Simulation summary

Calculations on TiTlS2 (P6_3/mmc, #194) with r²SCAN, from the Fermi surface yield a directionally averaged Drude plasma energy of 3.90 eV.

Calculations on KBa3Zr2Nb2O12 (P-4m2) with r²SCAN, from the Fermi surface yield a directionally averaged Drude plasma energy of 2.54 eV.